Q: What does r2SCAN+rVV10 give for potassium zirconium tin selenide (K2ZrSnSe4) [P2/m, No. 10]?
A: The K/μ is 1.54, the longitudinal sound velocity is 4.09 km/s, the shear sound velocity is 2.42 km/s, the average sound speed v_avg is 2.68 km/s, the Debye temperature θD is 263 K and the κ_min is 0.54 W/(m K).

Task: estimate the r²SCAN result for YSc3C2Se2 [P3m1, No. 156].
Answer: K/μ 1.44, longitudinal sound velocity 6.82 km/s, shear sound velocity 4.10 km/s, average sound speed v_avg 4.53 km/s, Debye temperature θD 521 K and κ_min 1.2 W/(m K)